We ran PET-OMAD-S (machine-learned potential) on ordered NaBr0.75I0.25 [Pm-3m, #221] and found that its GH is 11.19 GPa, its modulus of elasticity (Hill average) is 28.23 GPa, its elastic stiffness coefficient c11 is 42.07 GPa, its elastic stiffness coefficient c12 is 8.45 GPa, its elastic stiffness coefficient c44 is 8.48 GPa and its isotropic Poisson ratio (VRH) is 0.261.
We ran DFT (PBEsol) on Pb3SSeTe [P3m1, #156] and found that its GH is 29.49 GPa, its modulus of elasticity (Hill average) is 74.45 GPa, its isotropic Poisson ratio (VRH) is 0.262, its longitudinal sound speed in the polycrystalline material is 3.341 km/s and its isotropic aggregate VS is 1.896 km/s.
When ordered Na0.5Li0.5Cl0.75Br0.25 [P4/mmm, #123] is calculated with MACE-MPA-0+D3(BJ) (machine-learned potential), the GH is 19.23 GPa, the modulus of elasticity (Hill average) is 47.41 GPa, the frequency of the highest optical mode at Γ in the computed cell is 239.8 cm⁻¹, the isotropic Poisson ratio (VRH) is 0.233, the longitudinal sound speed in the polycrystalline material is 4.652 km/s and the isotropic aggregate VS is 2.745 km/s.
When Ba2CdBi2 [Cmc21, #36] is calculated with SevenNet-l3i5 (machine-learned potential), the GH is 6.10 GPa, the modulus of elasticity (Hill average) is 16.55 GPa, the frequency of the highest optical mode at Γ in the computed cell is 90.36 cm⁻¹, the isotropic Poisson ratio (VRH) is 0.358, the longitudinal sound speed in the polycrystalline material is 2.085 km/s and the isotropic aggregate VS is 0.982 km/s.
We ran DFT (PBEsol) on Cs2Ca2SbBi [P4mm, #99] and found that its GH is 9.01 GPa, its modulus of elasticity (Hill average) is 23.09 GPa, its elastic stiffness coefficient c11 is 35.98 GPa, its elastic stiffness coefficient c12 is 5.82 GPa and its elastic stiffness coefficient c13 is 12.01 GPa.
We ran PET-OMAD-S (machine-learned potential) on YPtAl [P-62m] and found that its GH is 34.52 GPa, its modulus of elasticity (Hill average) is 93.80 GPa, its elastic stiffness coefficient c11 is 147.4 GPa, its elastic stiffness coefficient c12 is 76.51 GPa, its elastic stiffness coefficient c13 is 102.6 GPa and its elastic stiffness coefficient c33 is 140.6 GPa.
We ran MACE-MPA-0 (machine-learned potential) on Nb3VAu4Al4 [C2/m, #12] and found that its GH is 52.29 GPa, its modulus of elasticity (Hill average) is 140.1 GPa, its frequency of the highest optical mode at Γ in the computed cell is 271.4 cm⁻¹, its enthalpy of mixing ΔH_mix from the P63/mmc end members NbAuAl and VAuAl is -0.224 meV/atom, its isotropic Poisson ratio (VRH) is 0.339 and its longitudinal sound speed in the polycrystalline material is 4.569 km/s.
When CaLaRuCu [Amm2] is calculated with hybrid DFT (HSE06), the GH is 21.51 GPa, the modulus of elasticity (Hill average) is 56.89 GPa, the isotropic Poisson ratio (VRH) is 0.323, the longitudinal sound speed in the polycrystalline material is 3.679 km/s, the isotropic aggregate VS is 1.882 km/s and the θD from elastic constants is 219.2 K.
When Sr2ZrPbO6 [P21/c, #14] is calculated with SevenNet-0 (machine-learned potential), the GH is 61.42 GPa, the modulus of elasticity (Hill average) is 158.2 GPa, the frequency of the highest optical mode at Γ in the computed cell is 663.0 cm⁻¹, the enthalpy of mixing ΔH_mix from the Pnma end members SrZrO3 and SrPbO3 is 10.39 meV/atom, the isotropic Poisson ratio (VRH) is 0.288 and the longitudinal sound speed in the polycrystalline material is 5.684 km/s.
We ran PET-OMat-S (machine-learned potential) on CuTl3As2Se2 [P-4m2] and found that its GH is 18.75 GPa, its modulus of elasticity (Hill average) is 49.11 GPa, its elastic stiffness coefficient c11 is 74.64 GPa, its elastic stiffness coefficient c12 is 20.52 GPa, its elastic stiffness coefficient c13 is 35.60 GPa and its elastic stiffness coefficient c33 is 54.88 GPa.
When YZn3As3 [P63/mmc, #194] is calculated with SevenNet-0 (machine-learned potential), the GH is 24.08 GPa, the modulus of elasticity (Hill average) is 63.91 GPa, the elastic stiffness coefficient c11 is 104.9 GPa, the elastic stiffness coefficient c12 is 54.14 GPa, the elastic stiffness coefficient c13 is 36.53 GPa and the elastic stiffness coefficient c33 is 94.18 GPa.
When TiCu3Al2 [P4/mmm] is calculated with PET-OMat-S (machine-learned potential), the GH is 50.87 GPa, the modulus of elasticity (Hill average) is 134.3 GPa, the elastic stiffness coefficient c11 is 147.8 GPa, the elastic stiffness coefficient c12 is 116.9 GPa, the elastic stiffness coefficient c13 is 107.0 GPa and the elastic stiffness coefficient c33 is 163.6 GPa.
We ran MACE-MPA-0+D3(BJ) (machine-learned potential) on AgAlSnTeS3 [P1] and found that its GH is 12.26 GPa, its modulus of elasticity (Hill average) is 32.80 GPa, its frequency of the highest optical mode at Γ in the computed cell is 415.4 cm⁻¹, its enthalpy of mixing ΔH_mix from the I-4 end members AgAlSnTe4 and AgAlSnS4 is 19.81 meV/atom, its isotropic Poisson ratio (VRH) is 0.338 and its longitudinal sound speed in the polycrystalline material is 3.361 km/s.
We ran hybrid DFT (HSE06) on In2B2AsSb3 [P-4m2] and found that its GH is 41.34 GPa, its modulus of elasticity (Hill average) is 103.9 GPa, its elastic stiffness coefficient c11 is 132.4 GPa, its elastic stiffness coefficient c12 is 27.78 GPa, its elastic stiffness coefficient c13 is 48.63 GPa and its elastic stiffness coefficient c33 is 127.6 GPa.
When Mg2AsH [R-3m, #166] is calculated with vdW-DF, the GH is 22.30 GPa, the modulus of elasticity (Hill average) is 56.56 GPa, the elastic stiffness coefficient c11 is 86.09 GPa, the elastic stiffness coefficient c12 is 18.45 GPa and the elastic stiffness coefficient c13 is 19.16 GPa.
When Zn2HfO4 [C2/m, #12] is calculated with MACE-MPA-0 (machine-learned potential), the GH is 41.57 GPa, the modulus of elasticity (Hill average) is 112.1 GPa, the isotropic Poisson ratio (VRH) is 0.348, the longitudinal sound speed in the polycrystalline material is 5.154 km/s, the isotropic aggregate VS is 2.488 km/s and the θD from elastic constants is 352.4 K.